Calculated properties

Task: estimate the r2SCAN meta-GGA result for a neutral tellurium antisite on the iridium site in La7Ir2Te2 in Imm2, no. 44 (33-atom cell).
Answer: density of states within about 0.4 eV of the Fermi energy 0.976 states/eV per atom

Task: estimate the HSE06 hybrid DFT result for a substitutional chlorine impurity at the oxygen site in Ca6Mg2O in Fm-3m, no. 225 (1 in 4).
Answer: density of states within about 0.4 eV of the Fermi energy 0.586 states/eV per atom

Task: estimate the r2SCAN meta-GGA result for Al substituting for Mg (next to 12 Mg) in Mg14CuBi in P-6m2 (7.14% Al).
Answer: density of states within about 0.4 eV of the Fermi energy 0.368 states/eV per atom

Task: estimate the HSE06 hybrid DFT result for a neutral indium vacancy in CuInTe2 in R3m, no. 160 (28-atom cell).
Answer: density of states within about 0.4 eV of the Fermi energy 0.312 states/eV per atom